Computed values

Compound, Space group, System, Method, Remark, Substitution energy [eV]
β-tungsten diphosphide, -, "selenium-for-tungsten substitution, 1 of 12 replaced", r2SCAN+rVV10+SOC, -, 3.92
NbMoSi2C4, P3m1, "In substituting for Mo, 1 in 4", HSE06, -, 0.44
La₂RuAgC, "P4/mmm, #123", "cadmium-for-silver substitution, 1 of 6 replaced", HSE06, -, -0.14
stannite Cu₂ZnGeTe₄, -, "chromium-for-zinc substitution, 1 of 4 replaced", SevenNet-l3i5 (machine-learned potential), -, 0.93
Zn₄SSe₃, "P4̄m2, #115", "cadmium-for-zinc substitution (next to 4 Se), 1 of 16 replaced", r2SCAN, -, 0.35
BiIn₃Se₆, "P2₁/m, #11", "hafnium-for-bismuth substitution, 1 of 4 replaced", r2SCAN+rVV10, -, -2.26
In₆GaSb₇, "C2/m, #12", "tin-for-indium substitution (site 1 of 3), 1 of 18 replaced", HSE06, doubtful: it includes the strain energy of another functional's geometry, 0.10
strontium thioaluminate (SrAl₂S₄), "Cccm, #66", "tin-for-aluminum substitution, 1 of 12 replaced", PBEsol, -, 2.93
rutile vanadium(IV) oxide, -, "selenium-for-oxygen substitution, 1 of 16 replaced", mBEEF, doubtful: it includes the strain energy of another functional's geometry, 5.00
elemental tantalum (Ta), "Im3̄m, #229", "yttrium at a substitutional site, 1 of 32 replaced", SOGGA, -, 1.85
In4AsSb3, P-1, "P substituting for As, 1 in 4", SevenNet-l3i5 (machine-learned potential), -, -0.29
NiAs-type SnCu, -, "gallium-for-tin substitution, 1 of 16 replaced", AM05, doubtful: it includes the strain energy of another functional's geometry, 0.13
Hf3Co2Ni4Si6, C2/m, "Pt substituting for Ni (site 1 of 2), 1 in 12", r2SCAN, -, -0.07
ScIn₄Ga₃N₈, "Cm, #8", "zinc-for-indium substitution (site 2 of 4), 1 of 8 replaced", HSE06, doubtful: it includes the strain energy of another functional's geometry, 1.70
TlGeI₃, "Pnma, #62", "lead-for-thallium substitution, 1 of 8 replaced", HSE06, -, 1.69
PdBiS, "P2₁3, #198", "chlorine-for-sulfur substitution, 1 of 8 replaced", r2SCAN+SOC, doubtful: it includes the strain energy of another functional's geometry, -0.23